DFT results

[WC] Be4SeO3 [P-43m] (remark: doubtful: it includes the strain energy of another functional's geometry): mixing energy relative to BeSe and BeO in the F-43m structure = 419.4 meV/atom